Crystal & System & Functional & Remark & ¹⁷O quadrupolar coupling constant C_Q [MHz] & Electric-field-gradient (EFG) asymmetry η \\
\hline
amorphous-phase InGaZnO4 & O atom (bonded to 1 In, 2 Ga and 1 Zn; 2.65 Å from the defect) at an O vacancy (charge 0; the missing O was bonded to 3 In and 1 Zn; nearest metals Zn at 1.6 Å, In at 2.0 Å, In at 2.3 Å, In at 2.5 Å and Zn at 3.0 Å) & r2SCAN & such values missed their lab check; a learned potential made the glass; the sign means little, as η is near 1 & -1.09 & 0.90 \\